[PBEsol] amorphous SiO₂ with a surface OH density of 4.1 nm⁻², band of the Si-O stretch of OH bonded to Si (the higher in wavenumber of 2 such; one mode per cell) at the reacting site after the step O-H* + O-Hf(OH)3* → (O)2Hf(OH)2* + H2O (earlier: HfCl4 binds at O-H and loses Cl as HCl, then H2O replaces the grafted group's Cl with OH, releasing HCl (three times)), 1.5 nm² cell (remark: such values missed their lab check in r2SCAN+rVV10; one small patch, and a learned potential made the glass; the product may have lower forms): harmonic wavenumber = 1060 cm-1